Computed values

Ca(AsF6)2 (space group P-4m2), (001)-oriented surface / r2SCAN+D3 / ionisation energy I at the semilocal level 10.96 eV / CBM depth below vacuum (semi-local functional) 4.55 eV